Calculated properties

Task: estimate the r2SCAN on HSE06 geometries result for Hf on La's site next to Zr on La's site in hexagonal La2O3 (space group P-3m1) (charge +1, spin 1/2, about Cs symmetry, nucleus: Zr with 5 O at 2.05 to 2.16 Å, part of the defect and with the most spin) (remark: this charge is never the stable one; the isotropic part is numerically unsure by about 3 MHz; the isotropic part lacks core polarization; in a test radical the isotropic part was over 25% off the all-electron value).
Answer: isotropic ⁹¹Zr hyperfine coupling a -6.37 MHz

Q: What does ωB97M-V/SMD//B3LYP-D4 with no outer waters give for Ga(C₂H₃N₃)₂(OH)(H₂O)₃²⁺ (aq) (octahedral, singlet, ligand bound by 2 ring N, protonated at ring N ×2; ligand, in any protonation state: 1,2,4-triazole)?
A: The lowest Wiberg bond order from Ga to the ligand's ring N is 0.42, the highest Wiberg bond order from Ga to the ligand's ring N is 0.43, the Wiberg bond order from Ga to hydroxide is 0.66, the lowest Wiberg bond order from Ga to water is 0.33 and the highest Wiberg bond order from Ga to water is 0.35.

Task: estimate the HSE result for Fᵢ–Nb_Hf in monoclinic hafnium dioxide (charge -1, spin 1/2, about C1 symmetry, nucleus: Nb with 7 O at 2.02 to 2.35 Å and 1 F at 2.50 Å, part of the defect and with the most spin) (remark: not checked against measurements).
Answer: quadrupole coupling eQVzz/h of ⁹³Nb 81.1 MHz and field-gradient asymmetry η 0.67

Q: What does transition-state theory with Eckart tunneling on PBE0-D3(BJ)//ωB97X-D3(BJ) give for the gas-phase conversion of Ir(acac)(cod) to IrH(SiHCl₂)(acac)(cod) via oxidative addition of SiH₂Cl₂ (acac: acetylacetonate, cod: 1,5-cyclooctadiene) (remark: the same calculation in ωB97M-V missed its lab check on rates; overstated, as the saddle lies below the reactants; may be far slower at low pressure)?
A: The log10 of the rate constant in cm³ molecule⁻¹ s⁻¹ (100 °C, high-pressure limit) is -15.9, the log10 of the rate constant in cm³ molecule⁻¹ s⁻¹ (200 °C, high-pressure limit) is -15.9, the log10 of the rate constant in cm³ molecule⁻¹ s⁻¹ (300 °C, high-pressure limit) is -15.9 and the log10 of the rate constant in cm³ molecule⁻¹ s⁻¹ (400 °C, high-pressure limit) is -15.8.

Q: What does r2SCAN+rVV10//rev-vdW-DF2 give for Ta(CH3OH)(CH3O)3(NH2) adsorbed on N-terminated ε-TaN(10-11) (remark: the same calculation in rev-vdW-DF2 missed its lab check)?
A: The formation energy (against Ta(s), CH4(g), H2O(g), NH3(g) and H2(g)) is -3.27 eV.

Q: What does rev-vdW-DF2 give for the band of the O-H stretch of OH bonded to Al and In (one mode per cell) at the reacting site before the step O-H* + O-AlMe2* → (O)2AlMe* + CH4 (earlier: AlMe3 monomer binds at O-H and loses Me as CH4) on amorphous InGaZnO₄ slab bearing 6.9 OH per square nanometer of surface (1.2 nm² cell) (remark: one small patch, and a learned potential made the glass)?
A: The mean length of the stretching bonds is 0.971 Å.

Q: What does r2SCAN+rVV10 give for the etch step (*Si)Si(OH)3 + H2O(g) → *SiH + Si(OH)4(g) (H2O breaking the last Si-Si back bond; once the site has reacted with 2 H2O) on H-terminated Si(110) (one H per surface Si atom) (1.25 nm² cell) (remark: this method missed its lab check on barriers; may include the relief of strain in an etched pit)?
A: The reverse barrier (from the adsorbed products) is 3.51 eV.

Task: estimate the r2SCAN molecular dynamics result for the recoil ejection of S from the surface of monolayer of MoS2, then modified (S replaced by 2 O: 2.9 per nm²) (kick along the outward normal to the S atom, which has 4 S-Mo bonds to the surface and lies 2.17 Å below the highest atom, 1.40 nm² cell at 0 K) (remark: not checked against measurements; it passes close to another atom).
Answer: threshold recoil energy 7.56 eV and ratio of the threshold recoil energy to the frozen-atom removal energy 1.31

Task: estimate the r²SCAN result for grain-boundary Ga in fcc Cu (Σ17 symmetric tilt, (410) plane, [001] axis) (most stable site, one solute atom per 0.79 nm²).
Answer: shortest Ga-Cu distance from the solute 2.32 Å, Bader charge of the Ga solute 0.24 e and Voronoi volume of the Ga solute 12.4 Å³

Task: estimate the r²SCAN result for an O atom (bonded to 1 In and 2 Ga; 2.58 Å from the defect) at an O vacancy with one H 2.3 Å away (charge -1; as H on metal; the missing O was bonded to 1 In and 3 Ga; the metals nearest to the vacant site are Ga at 1.6 Å, Ga at 1.7 Å, Ga at 2.3 Å, In at 2.7 Å and Ga at 3.3 Å) in amorphous In-Ga oxide (In:Ga = 1:2) (remark: not checked against measurements; a learned potential made the glass; metals trap two of the electrons, and in HSE06 such forms are almost never as stable as charge +1; without the cell's charged background, about 0.2 eV higher per unit of positive charge; with the core hole its sign may differ).
Answer: initial-state O 1s binding-energy shift (relative to its element's mean in the defect-free film) -0.10 eV and initial-state O 1s binding-energy shift (relative to the same atom without the defect) -0.16 eV

Task: estimate the r²SCAN result for Ga on Ni's site in amorphous Ni60Nb40 (mean over sites) (remark: this method missed its lab check; a learned potential made the glass; only 2 sites gave a value; sites were chosen for an easy hop of the host's atom).
Answer: activation energy of the vacancy hop relative to Ni's own (barrier difference less binding) -0.34 eV

Task: estimate the r2SCAN on r2SCAN+rVV10 geometries result for an O atom (in C2H5O2; bonded to C, and to Si of the surface) of reacted acetic acid (turned into C2H5O2 (with H from the slab, on Si)) on α-cristobalite SiO₂(101) containing 4.9 Si–H bonds per nm² (coverage 0.61 per nm²) (remark: other products may be lower).
Answer: Bader charge of O (ground state) -1.40 e, Bader charge of O (with the core hole, counting its charge) -0.79 e and adsorbate's gain of Bader electrons with the core hole (which overstates the charge transfer) 0.16

Task: estimate the ωB97X-D3(BJ) result for the gas-phase protolysis Ru(Me-amd)2(CO)2 + CH3OH → Ru(Me-amd)(CH3O)(CO)2 + HMe-amd (HMe-amd: N,N'-dimethylacetamidine, Me-amd: N,N'-dimethylacetamidinate).
Answer: Ru-N distance (reacting bond in the first reactant) 2.09 Å, Ru-N Mayer bond order (reacting bond in the first reactant) 1.02, Hirshfeld charge on the Ru in the first reactant 0.42 e, H-O distance (reacting bond in the second reactant) 0.96 Å and H-O Mayer bond order (reacting bond in the second reactant) 0.98

Q: What does r²SCAN give for an O atom (bonded to 4 Zn; 3.11 Å from the defect) at interstitial H (charge -1; as a hydroxyl; nearest metals Zn at 2.4 Å, Zn at 2.4 Å, Zn at 2.5 Å, Ga at 2.6 Å and Zn at 2.8 Å) in amorphous gallium zinc oxide with an atomic Ga:Zn ratio of 1:5 (remark: such values missed their lab check; a learned potential made the glass; metals trap two of the electrons, and in HSE06 such forms are almost never as stable as charge +1)?
A: The quadrupole coupling C_Q of ¹⁷O is 2.66 MHz and the field-gradient asymmetry η is 0.58.

Q: What does r2SCAN on HSE06 geometries give for Fe_Ga–Al_Ga in beta-gallia (charge 0, spin 5/2, on the Ga site with 6 O at a mean 2.00 Å and the Ga site with 6 O at a mean 2.00 Å, about C1 symmetry, nucleus: Ga with 4 O at 1.83 to 1.86 Å, 3.3 Å from the atom with the most spin) (remark: the isotropic part lacks core polarization; in a test radical the isotropic part was over 25% off the all-electron value)?
A: The isotropic ⁶⁹Ga hyperfine coupling a is 6.39 MHz and the axial ⁶⁹Ga hyperfine coupling b (A∥ = a + 2b) is 0.79 MHz.

Task: estimate the ωB97X-D3(BJ) result for gaseous SeCl(OtBu) (name: (tert-butoxo)chloroselenium).
Answer: zero-point energy 3.488 eV

Task: estimate the HSE result for the Pb_Al defect in Al₃InP₄ (space group P4̄3m, #215) (an ordered alloy, with the pure elements as reservoirs) (remark: not checked against measurements).
Answer: formation energy with Fermi level in mid gap 2.34 eV, most stable charge with Fermi level in mid gap 1 e, formation energy with Fermi level at valence band top (charge +1) 1.14 eV, formation energy with Fermi level at valence band top (charge 0) 2.84 eV and formation energy with Fermi level at valence band top (charge -1) 4.96 eV

Q: What does r2SCAN ΔSCF on r2SCAN+rVV10 geometries give for a Sn atom (in Cl2Sn; bonded to 2 Cl, and to 2 Si and 2 Ti of the surface) of reacted SnCl4 (split into Cl2Sn (on Si and Ti) and 2 × Cl (on Ti)) on clean C54-TiSi₂(001) (coverage 0.64 per nm²) (remark: not checked against measurements; the thin slab distorts; the surface is metastable, as it has a lower form; other products may be lower)?
A: The core-level Sn 3d5/2 binding-energy shift (relative to Sn bonded to 4 Cl in gaseous SnCl4, after adding the adsorbate-free surface's work function) is -5.93 eV, the initial-state part of the Sn 3d5/2 shift (relative to Sn bonded to 4 Cl in gaseous SnCl4, after adding the adsorbate-free surface's work function) is -3.00 eV and the final-state (screening) part of the Sn 3d5/2 shift (relative to Sn bonded to 4 Cl in gaseous SnCl4, after adding the adsorbate-free surface's work function) is -2.93 eV.

Task: estimate the HSE result for Mg_In–Mg_In in c-indium sesquioxide (charge -1, spin 1/2, on the In site with 6 O at a mean 2.18 Å and the In site with 6 O at a mean 2.19 Å, about C1 symmetry, nucleus: In with 6 O at 2.14 to 2.24 Å, 4.69 Å from the atom with the most spin) (remark: this charge is never the stable one; the isotropic part lacks core polarization).
Answer: principal ¹¹⁵In hyperfine value (smallest in size) -31.9 MHz, principal ¹¹⁵In hyperfine value (middle in size) -38.3 MHz and principal ¹¹⁵In hyperfine value (largest in size) -38.6 MHz

Task: estimate the LAK with a full core hole on r2SCAN geometries result for an O atom (of a hydroxyl; neighbours Ga at 1.87 Å (which has 4 O), Zn at 2.08 Å (4 O), Zn at 2.20 Å (4 O); H at 0.974 Å; 0.97 Å from the defect) at interstitial H (charge +1; as a hydroxyl; nearest metals Zn at 2.5 Å, Ga at 2.5 Å, Zn at 2.6 Å, Zn at 2.9 Å and Zn at 3.1 Å) in amorphous Ga-Zn oxide (Ga:Zn = 1:2) (1 eV broadening, energy scale calibrated to ZnO's measured peak) (remark: not checked against measurements; a learned potential made the glass).
Answer: peak cross-section of the O K-edge absorption (1st of 2 peaks) 1.32 Mb and peak cross-section of the O K-edge absorption (2nd of 2 peaks) 1.13 Mb

Q: What does r2SCAN+rVV10//rev-vdW-DF2 give for the reaction Cu(vtms)* → Cu* + vtms* on Al/Cu-terminated η2-CuAl(001) (axes b < c < a) (vtms: vinyltrimethylsilane, SiC5H12) (remark: the same calculation in rev-vdW-DF2 missed its lab check; DFT didn't follow the whole path)?
A: The activation barrier from the adsorbed reactant is 0.52 eV.

Q: What does r2SCAN+rVV10 + harmonic transition-state theory on rescaled rev-vdW-DF2 geometries and vibrations give for outward diffusion of O at the TiN(100) surface (the most weakly bound atom of an adsorbed layer of 5.6 O atoms/nm² (4 per cell), with the others left on the surface, from its most stable site up to 2.15 Å deep to that on the surface) (remark: not checked against measurements; a host atom moved far off its site; a lower route may have been missed)?
A: The log10 of the rate constant in s⁻¹ (200 °C) is 9.0, the log10 of the rate constant in s⁻¹ (300 °C) is 9.6 and the log10 of the rate constant in s⁻¹ (400 °C) is 10.1.

Task: estimate the r²SCAN result for zinc telluride (ZnTe) (space group F4̄3m, #216) (in tension along [111], other stresses relaxed).
Answer: lowest phonon frequency (over a small supercell's wavevectors without the translations, negative if imaginary, at 12.5% tensile strain) 1.36 THz

Q: What does B3LYP-D4/C-PCM give for the second transition state in the aqueous cleavage of the Si-Si bond of Si(NH2)3-SiH3 (a cluster model of silicon-rich nitride) by F⁻ (3 further explicit waters, etchant at 1 mol/L, associative path; at this point: Si-Si breaks)?
A: The Si-Si distance (bond to the leaving group) is 3.364 Å and the magnitude of the imaginary frequency is 112 cm-1.